- Cu7 Lu1 O12 (Im-3): r2SCAN+U shear modulus μ 99 GPa, E-modulus 256 GPa
- Cr1 Ta3 (Pm-3n): r²SCAN shear modulus μ 95 GPa, E-modulus 244 GPa
- Fe1 Na1 O3 (C2/m): r²SCAN shear modulus μ 45 GPa, E-modulus 116 GPa
- B2 Mg1 Mo2 (Cmmm): r²SCAN shear modulus μ 127.6 GPa, E-modulus 309 GPa